Task: estimate the DFT-r2SCAN result for Hf1 P5 Sc4 (space group Immm, #71).
Answer: C_abs/V of a small sphere in water (400–700 nm) 12 μm²/μm³ and C_abs/V of a small sphere in water (700–1350 nm) 7.7 μm²/μm³

Task: estimate the DFT-r2SCAN result for Nd1 Os1 Si3 (space group I4mm, #107).
Answer: C_abs/V of a small sphere in water (400–700 nm) 12 μm²/μm³ and C_abs/V of a small sphere in water (700–1350 nm) 4.1 μm²/μm³

Task: estimate the DFT-r2SCAN result for Ag1 Zn1 Zr2 (space group P4mm, #99).
Answer: C_abs/V of a small sphere in water (400–700 nm) 13 μm²/μm³ and C_abs/V of a small sphere in water (700–1350 nm) 4.8 μm²/μm³

Q: What does DFT-r2SCAN give for Ba1 Ni2 Si2 (space group P4/nmm, #129)?
A: The C_abs/V of a small sphere in water (400–700 nm) is 25 μm²/μm³ and the C_abs/V of a small sphere in water (700–1350 nm) is 7.6 μm²/μm³.

Task: estimate the DFT-r2SCAN result for BaMg3In3 (space group Pmmn).
Answer: C_abs/V of a small sphere in water (400–700 nm) 11 μm²/μm³ and C_abs/V of a small sphere in water (700–1350 nm) 3.5 μm²/μm³

Q: What does DFT-r2SCAN give for B3 Ni1 Sc1 (space group Cmcm, #63)?
A: The C_abs/V of a small sphere in water (400–700 nm) is 15 μm²/μm³ and the C_abs/V of a small sphere in water (700–1350 nm) is 4.3 μm²/μm³.

Task: estimate the r2SCAN+rVV10 result for PtTe2 (platinum ditelluride) (space group Cmcm, #63).
Answer: C_abs/V of a small sphere in water (400–700 nm) 14 μm²/μm³ and C_abs/V of a small sphere in water (700–1350 nm) 2.6 μm²/μm³

Q: What does DFT-r2SCAN give for B1 Sn1 Zr3 (space group Cmcm, #63)?
A: The C_abs/V of a small sphere in water (400–700 nm) is 14 μm²/μm³ and the C_abs/V of a small sphere in water (700–1350 nm) is 6.4 μm²/μm³.